Computed values

1. AlInSc3N5 (space group No. 44): r2SCAN+SOC formation energy -1.49 eV/atom
2. AlLa3S6 (space group No. 156): r2SCAN meta-GGA formation energy -1.94 eV/atom
3. HfSiC2 (space group No. 26): DFT (PBEsol) formation energy -0.16 eV/atom
4. Cu3Sc3SiGe2 (space group No. 189): PET-OMat-S (machine-learned potential) formation energy -0.66 eV/atom
5. MgAg2GeS4 (space group P-42m): PET-OMAD-S (machine-learned potential) formation energy -0.53 eV/atom
6. Pt2TaS3TeSe2 (space group No. 8): r2SCAN+D3(BJ) formation energy -0.61 eV/atom
7. Hf3MgP4 (space group No. 221): MACE-MPA-0 (machine-learned potential) formation energy -1.11 eV/atom
8. SrNbNO2 (space group I4cm): HSE06 hybrid DFT formation energy -2.36 eV/atom
9. CsGeSbI6 (space group P312): r2SCAN meta-GGA formation energy -0.82 eV/atom
10. Be3MgCd2Se6 (space group C2): PET-MAD-S 1.6 (machine-learned potential) formation energy -0.90 eV/atom
11. GaCuYCa (space group No. 216): HSE06 hybrid DFT formation energy -0.36 eV/atom
12. ScLuSe2 (space group No. 160): optB86b-vdW formation energy -1.66 eV/atom